DFT results

Al₂GaHf₃NiPd₂, (010) slab, about 12 Å thick ({10-10} on the underlying hexagonal axes), with Au for the outermost Pd | HSE06 | density of states within about 0.2 eV of the Fermi level 0.402 states/eV per atom
SrIrIn2Ga2 in Pmma, (001) surface, 21.8 Å film | GGA-PBEsol | density of states within about 0.2 eV of the Fermi level 0.388 states/eV per atom